Computed values

* BaZrN2 (P4/nmm): DFT (r2SCAN) volume 18.3 Å³ per atom
* Mg2Mn3O8 (R-3m): hybrid DFT (HSE06) volume 10.1 Å³ per atom